Computed values

According to PBEsol, the (100) surface of CaTi2WO8 (space group C2/m) (10.5 Å film) has an electron affinity of 5.02 eV.
According to HSE06+D3(BJ), a two-dimensional structure of AgO3Se (space group P-1, #2) (1 ML) (remark: doubtful: this k-mesh is coarse for a metal) has an electron affinity of 6.15 eV.
At the optB88-vdW level, a (001) film of KHgSe (about 7 Å thick (on the ordered crystal's own axes)) shows an electron affinity of 2.30 eV.
According to r²SCAN, the (010) surface of Sc2Te3 (space group C2/m) (18.2 Å film) has an electron affinity of 4.46 eV.
At the r²SCAN level, a (001)-oriented FNSr2 surface (space group Fd-3m, #227) (13.2 Å thick) shows an electron affinity of 1.33 eV.
According to r²SCAN, a (110)-oriented BaO3Ti surface (space group C2/c, #15) (15.1 Å thick) has an electron affinity of 1.76 eV. As measured, BaO3Ti (phase not stated) has an electron affinity of 3.82 eV (conduction band minimum relative to vacuum).
At the PBEsol level, a (100) slab of F3HMgRb2 (thickness ≈ 10 Å, indexed as {100} in the underlying tetragonal cell, Cs substituted for the outermost Rb) shows an electron affinity of 0.75 eV.
According to HSE12s, a sheet of Zr2Sn3Se10 (space group C2/m) (2 layers) has an electron affinity of 5.23 eV.
According to rVV10, a two-dimensional structure of AgAuCl4 (space group C2/c, #15) (1 ML) has an electron affinity of 6.09 eV.
According to HSEsol+SOC, the (010) surface of Pb2Cd2S3Te (space group Cm) (8.2 Å film) has an electron affinity of 3.49 eV.
At the optB88-vdW level, the (11-20) surface of KScSe2 (space group R3m) (13.8 Å film) shows an electron affinity of 3.03 eV.
According to LDA, a (001)-oriented N2OZr2 surface (space group C2/m, #12) (12.2 Å thick) has an electron affinity of 3.85 eV.
At the r²SCAN level, a (100)-oriented anti-K2NiF4-type Br2K4O surface (10.2 Å thick) shows an electron affinity of 1.21 eV.
According to HSEsol, a (010) film of Ga3PAs2 (about 10 Å thick ({10-10} on the underlying hexagonal axes), with Sb for the outermost As) has an electron affinity of 3.72 eV.
At the r²SCAN+D3(BJ)-ATM level, a two-dimensional structure of AsO6SbU (space group Cm, #8) (1 ML) (remark: doubtful) shows an electron affinity of 4.17 eV.
At the HSE06 level, a (100)-oriented Cu3S2Tl surface (space group C2/m, #12) (13.3 Å thick) shows an electron affinity of 3.46 eV.